First-principles data

SevenNet-l3i5 (machine-learned potential) gives Ba<sub>3</sub>La<sub>3</sub>YO<sub>9</sub> [R3, #146] an atomic volume of 19.6 Å^3/atom.
DFT (PBEsol) predicts that Ge substituting for Bi in La3Sn4Bi [I4/mcm] (1 in 4) has a mean density of states in a window of roughly ±0.4 eV centred on E<sub>F</sub> of 0.576 states/eV per atom.
rVV10 gives Si substituting for Bi (site 3 of 3) in Bi3InS6 [Cm] (1 in 9) (remark: doubtful) a total magnetic moment per cell of 0.375 μ_B and a largest on-site spin moment of 0.040 μ_B.
HSE12 predicts that the SrRuGe<sub>3</sub> (11-20) surface [P6<sub>3</sub>/mmc, #194] (12.3-Å-thick slab) has a calculated band gap of 0.00 eV.